DFT results

thermal ALD of rhodium films on the Rh(111) substrate by sequential exposures to [Rh(acac)3] and CH$_3$CH(CH$_3$)OH (doses: 10 Pa for 2 s then 100 Pa for 10 s, with 5 s purges, acac: acetylacetonate) was studied in a mean-field microkinetic model on optB88-vdW//rev-vdW-DF2 (worse than guessing on published processes) (remark: this model missed its lab check; the model has no sink for the precursor's carbon, so any that stays limits growth; no growth of Rh, with solid C favoured; that may be false, as this functional puts deposition too far uphill; not yet steady), where its net per-cycle Rh growth at 100 °C equals 0.00 atoms/nm².